When Se on O's site in wurtzite ZnO in P63mc (net spin 1 μB at charge +1 and 0 μB at charge 0) is calculated with DD-r2SCAN (remark: such values missed their lab check), the emission FWHM at 0 K for electron capture in charge state +1 is 0.39 eV.
We ran HSE06 hybrid DFT on a substitutional Ti impurity at the Ga site (TiGa) in GaSb-I (total magnetic moment 1 μB for q = 0 and 2 μB for q = -1) (remark: such values missed their lab check) and found that its emission FWHM at 0 K for electron capture in charge state 0 is 0.07 eV and its emission linewidth at 0 K for hole capture by the -1 charge state is 0.07 eV.
We ran HSE06 hybrid DFT on the P–Ge complex (PSi–GeSi) in beta-Si3N4 (total magnetic moment 0 μB for q = +1 and 1 μB for q = 0) (remark: one charge is never the lowest (negative U); such values missed their lab check) and found that its emission linewidth at 0 K for hole capture by the 0 charge state is 0.68 eV.
We ran r2SCAN meta-GGA on the Ni–In complex (Ni_{i}–In_{Si}) in c-Si (total magnetic moment 1 μB for q = 0 and 0 μB for q = -1, metastable configuration at q = -1) (remark: such values missed their lab check) and found that its emission FWHM at 0 K for electron capture in charge state 0 is 0.07 eV and its emission linewidth at 0 K for hole capture by the -1 charge state is 0.07 eV.
When a substitutional Co impurity at the Si site (CoSi) in 3C-SiC (total magnetic moment 4 μB for q = -1 and 3 μB for q = -2) is calculated with HISS (remark: the spin is unsure; such values missed their lab check), the emission linewidth at 0 K for hole capture by the -2 charge state is 0.39 eV.
When a substitutional Ca impurity at the Sn site (CaSn) in rutile SnO2 (total magnetic moment 2 μB for q = 0 and 1 μB for q = -1) is calculated with DD-r2SCAN (remark: such values missed their lab check), the emission FWHM at 0 K for electron capture in charge state 0 is 0.54 eV.
We ran r2SCAN meta-GGA on Tc on C's site in C in Fd-3m (net spin 2 μB at charge +1 and 1 μB at charge 0) (remark: such values missed their lab check) and found that its emission FWHM at 0 K for electron capture in charge state +1 is 0.15 eV and its emission linewidth at 0 K for hole capture by the 0 charge state is 0.15 eV.
We ran DD-r2SCAN on a substitutional F impurity at the As site (FAs) in zinc-blende GaAs in F-43m (total magnetic moment 0 μB for q = +2 and 1 μB for q = +1) (remark: one charge is never the lowest (negative U); such values missed their lab check) and found that its emission FWHM at 0 K for electron capture in charge state +2 is 0.11 eV.
We ran DD-r2SCAN on Rh on Ti's site in rutile TiO2 in P42/mnm (net spin 1 μB at charge 0 and 0 μB at charge -1) (remark: depends on the cell's size; such values missed their lab check) and found that its emission FWHM at 0 K for electron capture in charge state 0 is 0.47 eV.
When a substitutional Ta impurity at the Ga site (TaGa) in monoclinic Ga2O3 (Ga site, CN = 6 (O), d_avg = 2.00 Å, M = 0 μB (q = +2), 1 μB (q = +1)) is calculated with r2SCAN meta-GGA (remark: one charge would lose its carrier to a band; the host also self-traps holes; such values missed their lab check), the emission linewidth at 0 K for hole capture by the +1 charge state is 0.56 eV.
We ran DD-r2SCAN on F on N's site next to S on N's site in wurtzite GaN in P63mc (net spin 1 μB at charge +2 and 0 μB at charge +1) (remark: one charge is never the lowest (negative U); the pair isn't bound at some charges; such values missed their lab check) and found that its emission FWHM at 0 K for electron capture in charge state +2 is 0.42 eV and its emission linewidth at 0 K for hole capture by the +1 charge state is 0.43 eV.
When the vacancy–Ga complex (VN–GaAl) in wurtzite AlN (total magnetic moment 1 μB for q = +2 and 0 μB for q = +1) is calculated with r2SCAN meta-GGA (remark: such values missed their lab check), the emission FWHM at 0 K for electron capture in charge state +2 is 0.52 eV.
We ran HISS on Ag on Zr's site in monoclinic ZrO2 in P21/c (net spin 0 μB at charge -1 and 1 μB at charge -2) (remark: the host also self-traps holes; such values missed their lab check) and found that its emission linewidth at 0 K for hole capture by the -2 charge state is 0.52 eV.
When a substitutional Ge impurity at the La site (GeLa) in A-type La2O3 (total magnetic moment 1 μB for q = 0 and 0 μB for q = -1, metastable configuration at q = 0) is calculated with HSE06 hybrid DFT (remark: one charge is never the lowest (negative U); the host also self-traps holes; such values missed their lab check), the emission linewidth at 0 K for hole capture by the -1 charge state is 0.49 eV.
We ran r2SCAN meta-GGA on B on N's site in BN in F-43m (net spin 1 μB at charge +1 and 2 μB at charge 0) (remark: the spin is unsure; such values missed their lab check) and found that its emission FWHM at 0 K for electron capture in charge state +1 is 0.85 eV.
When a vacancy of O next to interstitial H in HfZrO4 in Pc (on the O site with 1 Hf + 2 Zr neighbours at a mean 2.11 Å, net spin 1 μB at charge -2 and 0 μB at charge -3) is calculated with HISS (remark: a lower electronic state was found; the host also self-traps holes; such values missed their lab check), the emission linewidth at 0 K for hole capture by the -3 charge state is 0.46 eV.
We ran HISS on a Se vacancy (VSe) in 2H-WSe2 in P63/mmc (total magnetic moment 0 μB for q = 0 and 1 μB for q = -1) (remark: such values missed their lab check) and found that its emission FWHM at 0 K for electron capture in charge state 0 is 0.10 eV and its emission linewidth at 0 K for hole capture by the -1 charge state is 0.09 eV.
We ran HISS on the H–vacancy complex (H_{i}–V_{O}) in monoclinic HfO2 in P21/c (O sublattice position coordinated by 3 Hf atoms, mean separation 2.08 Å, total spin magnetization 1 μB (charge state +2), 0 μB (charge state +1), metastable state of the +2 defect) (remark: one charge is never the lowest (negative U); the pair isn't bound at some charges; such values missed their lab check) and found that its emission FWHM at 0 K for electron capture in charge state +2 is 0.55 eV.
We ran DD-r2SCAN on the vacancy–N complex (VIn–NO) in bixbyite In2O3 (In site, CN = 6 (O), d_avg = 2.19 Å, M = 0 μB (q = +2), 1 μB (q = +1)) (remark: it has rearranged away from the named sites; one charge is never the lowest (negative U); the host also self-traps holes; such values missed their lab check) and found that its emission linewidth at 0 K for hole capture by the +1 charge state is 0.58 eV.
We ran HSE06 hybrid DFT on a substitutional F impurity at the O site (FO) in C-type Y2O3 (total magnetic moment 0 μB for q = +1 and 1 μB for q = 0) (remark: the host also self-traps holes; such values missed their lab check) and found that its emission linewidth at 0 K for hole capture by the 0 charge state is 0.56 eV.
We ran HSE06 hybrid DFT on a substitutional Sb impurity at the Si site (SbSi) in sinoite (Si2N2O) (total magnetic moment 0 μB for q = +1 and 1 μB for q = 0) (remark: such values missed their lab check) and found that its emission FWHM at 0 K for electron capture in charge state +1 is 0.51 eV and its emission linewidth at 0 K for hole capture by the 0 charge state is 0.60 eV.
We ran DD-r2SCAN on the vacancy–Si complex (VGa–SiGa) in ZnGaInO4 in P2/m (ordered cations, spin moment of 1 μB in the -1 charge state and 0 μB in the -2 charge state, with the -1 state in a metastable geometry) (remark: one charge is never the lowest (negative U); such values missed their lab check) and found that its emission FWHM at 0 K for electron capture in charge state -1 is 0.50 eV and its emission linewidth at 0 K for hole capture by the -2 charge state is 0.39 eV.
When the F–C complex (FO–CSi) in α-quartz SiO2 (total magnetic moment 0 μB for q = +1 and 1 μB for q = 0, metastable configuration at q = 0) is calculated with HISS (remark: such values missed their lab check), the emission FWHM at 0 K for electron capture in charge state +1 is 0.60 eV and the emission linewidth at 0 K for hole capture by the 0 charge state is 0.95 eV.
We ran HSE06 hybrid DFT on Cr on Ti's site in tetragonal SrTiO3 in I4/mcm (net spin 1 μB at charge +1 and 2 μB at charge 0) (remark: depends on the cell's size; may include a distortion of the host itself; such values missed their lab check) and found that its emission FWHM at 0 K for electron capture in charge state +1 is 0.54 eV.
We ran DD-r2SCAN on a substitutional Te impurity at the O site (TeO) in α-Al2O3 in R-3c (total magnetic moment 1 μB for q = +3 and 0 μB for q = +2, metastable configuration at q = +3) (remark: one charge is never the lowest (negative U); such values missed their lab check) and found that its emission FWHM at 0 K for electron capture in charge state +3 is 0.72 eV and its emission linewidth at 0 K for hole capture by the +2 charge state is 0.64 eV.
We ran HSE06 hybrid DFT on the In self-interstitial (In_{i}) in zinc-blende InP (total magnetic moment 1 μB for q = +2 and 0 μB for q = +1) (remark: such values missed their lab check) and found that its emission FWHM at 0 K for electron capture in charge state +2 is 0.15 eV and its emission linewidth at 0 K for hole capture by the +1 charge state is 0.18 eV.
When the vacancy–B complex (VGe–BGe) in zinc-blende SiGe in F-43m (ordered-alloy cell, spin magnetization 0 μB with defect charge -1 and 1 μB with defect charge -2, defect charge -1 taken in a metastable atomic arrangement) is calculated with r2SCAN meta-GGA (remark: the same atoms are lower as another defect; the spin is unsure; the pair isn't bound at some charges; such values missed their lab check), the emission FWHM at 0 K for electron capture in charge state -1 is 0.10 eV and the emission linewidth at 0 K for hole capture by the -2 charge state is 0.09 eV.
When a substitutional F impurity at the O site (FO) in hafnon (HfSiO4) (total magnetic moment 1 μB for q = 0 and 0 μB for q = -1) is calculated with HISS (remark: one charge is never the lowest (negative U); such values missed their lab check), the emission linewidth at 0 K for hole capture by the -1 charge state is 0.78 eV.
When a substitutional Hg impurity at the Mg site (HgMg) in MgO in Fm-3m (total magnetic moment 0 μB for q = 0 and 1 μB for q = -1) is calculated with HSE06 hybrid DFT (remark: such values missed their lab check), the emission linewidth at 0 K for hole capture by the -1 charge state is 0.73 eV.
We ran HSE06 hybrid DFT on a F vacancy (VF) in cubic CaF2 (total magnetic moment 1 μB for q = 0 and 0 μB for q = -1) (remark: such values missed their lab check) and found that its emission linewidth at 0 K for hole capture by the -1 charge state is 0.58 eV.
When a substitutional Fe impurity at the Al site (FeAl) in rhombohedral perovskite AlLaO3 (total magnetic moment 5 μB for q = 0 and 4 μB for q = -1) is calculated with HISS (remark: such values missed their lab check), the emission FWHM at 0 K for electron capture in charge state 0 is 0.56 eV and the emission linewidth at 0 K for hole capture by the -1 charge state is 0.56 eV.
We ran r2SCAN meta-GGA on a substitutional Cr impurity at the Cd site (CrCd) in zinc-blende CdTe (total magnetic moment 3 μB for q = +1 and 4 μB for q = 0) (remark: such values missed their lab check) and found that its emission FWHM at 0 K for electron capture in charge state +1 is 0.09 eV.